{"compound": "zinc-blende GaAs", "space_group": "F-43m", "system": "Co on Ga's site, charge -1, spin 3/2, about Td symmetry", "method": "PBEsol on HSE06 geometries", "net unpaired spin on all arsenic atoms combined [electrons]": 0.62, "net unpaired spin on all cobalt atoms combined [electrons]": 2.10, "net unpaired spin on all gallium atoms combined [electrons]": 0.27}